Compound	Space group	Method	Volume [Å³ per atom]
BaSr2Pb2Nb4O15	No. 156	GGA-PBEsol	13.5
CaMgY2O8	Cm	r2SCAN meta-GGA	12.8
MnV4PtC2	No. 71	MACE-MPA-0 (machine-learned potential)	11.2
Ti2CPb	No. 12	PET-MAD-S 1.6 (machine-learned potential)	15.7
CaFeO2Br	No. 12	r2SCAN meta-GGA	17.3
Co2Pd	P-62m	MEAM (force field)	12.5
AgCdGaTe3	No. 8	MACE-MPA-0+D3(BJ) (machine-learned potential)	31.9
Sr2MoO4	Fmmm	TM	14.1
Ni3Ge4	No. 12	r2SCAN meta-GGA	14.3
CsUHfTe5	No. 51	PET-OMat-S (machine-learned potential)	36.6
YBiSe	No. 129	GGA-PBEsol	26.1
Ni2ZrGe2	I4/mmm	PET-OMat-S (machine-learned potential)	14.9